crystal & case & functional & remark & total energy relative to the ferroelectric orthorhombic phase (Pca21) [meV per formula unit] \\
\hline
ZrO$_2$ with the monoclinic P21/c structure and dual cation substitution by La (12.5%) and Mo (6.25%) & zero external stress, random alloy modelled by one Zr$_{26}$La$_4$Mo$_2$O$_{64}$ SQS & HSE06 on r2SCAN+rVV10 geometries & not checked against measurements; the monoclinic phase is strongly distorted & -45.9 \\